A (11-20)-oriented surface of CdHgSeTe (P3m1) (film thickness 4.4 Å) was studied in DFT (PBEsol), where its ionization potential equals 5.42 eV.
The (100) surface of In3Ga2As5 (Imm2) (4.2 Å film) was studied in DFT (r2SCAN), where its ionization potential equals 5.42 eV.
The (001) surface of rock-salt NaBr (Fm-3m) (11.8 Å film) was studied in HSE06@PBE, where its ionization potential equals 7.22 eV.
Experimentally, AlAs (F-43m) has an ionisation energy of 6 eV. Within PBE+D3, a (110)-oriented surface of zinc-blende aluminum arsenide (F-43m) (film thickness 14.1 Å) is found to have an ionization potential of 5.22 eV.
A (111)-oriented surface of cubic argentous oxide (Pn-3m) (film thickness 8.1 Å) was studied in hybrid DFT (HSE06), where its ionization potential equals 5.76 eV.
Within HSE06@PBE, a free-standing 2D crystal of InGaO2 (R3m) (2-layer-thick film) (remark: doubtful) is found to have an ionization potential of 6.41 eV.
A (001)-oriented surface of Sc2InN3 (Immm) (film thickness 9.6 Å) was studied in DFT (PBEsol), where its ionization potential equals 3.80 eV.
A free-standing 2D crystal of InGaS2 (R3m) (3-layer-thick film) was studied in r²SCAN+D3(BJ) (remark: doubtful), where its ionization potential equals 5.48 eV.
When ZnSe (F-43m) is measured, the ionisation energy is 6.7 eV (sum of band gap and electron affinity). Within hybrid DFT (HSE06), a (11-20)-oriented surface of wurtzite zinc(II) selenide (film thickness 10.1 Å) is found to have an ionization potential of 6.45 eV.
Within DFT (PBEsol), the (001) surface of In2WO6 (P42/mnm) (19.3 Å film) is found to have an ionization potential of 4.81 eV.
Within optB88-vdW, a free-standing 2D crystal of stannous sulfate is found to have an ionization potential of 8.30 eV.
Within DFT (PBEsol), a (11-20)-oriented surface of YInTeSe (R3m) (film thickness 8.4 Å) is found to have an ionization potential of 4.15 eV.
Within DFT (LDA), a (11-20)-oriented surface of Al2PAs (P3m1) (film thickness 4.0 Å) is found to have an ionization potential of 5.92 eV.
A free-standing 2D crystal of BiSbS3 (Cm) (2-layer-thick film) was studied in DFT (LDA), where its ionization potential equals 5.86 eV.
A (100)-oriented surface of LiBiSeTe (Pmn21) (film thickness 8.9 Å) was studied in DFT (PBEsol), where its ionization potential equals 4.93 eV.
A (001)-oriented surface of ruthenium ditelluride (Pa-3) (film thickness 9.7 Å) was studied in DFT (PBE), where its ionization potential equals 4.76 eV.
Within DFT (PBEsol), a (010)-oriented surface of GaBAl2As2Sb2 (Cm) (film thickness 10.0 Å) is found to have an ionization potential of 5.07 eV.
Within DFT (LDA), a (0001)-oriented surface of ilmenite cadmium metastannate (R-3) (film thickness 14.8 Å) is found to have an ionization potential of 6.69 eV.
A neutral S vacancy in a sheet of Al2SeS (36-atom cell) was studied in hybrid DFT (HSE06), where its ionization potential equals 6.04 eV.
Within DFT (PBE), a (001)-oriented surface of zinc tungstate (P2/c) (film thickness 7.5 Å) is found to have an ionization potential of 7.56 eV.
Within DFT (PBEsol), the (110) surface of zinc-blende SiGe (F-43m) (15.7 Å film, hydrogen-capped) is found to have an ionization potential of 4.41 eV.
The (10-10) surface of wurtzite AlP (P63mc) (13.4 Å film) was studied in HSE06@PBE, where its ionization potential equals 6.17 eV.
Within hybrid DFT (HSE06), a (11-20)-oriented surface of Ge3SSeTe (P3m1) (film thickness 9.9 Å) is found to have an ionization potential of 4.90 eV.
A (11-20)-oriented surface of GaAl4As3Sb2 (R3m) (film thickness 4.2 Å) was studied in DFT (r2SCAN), where its ionization potential equals 5.63 eV.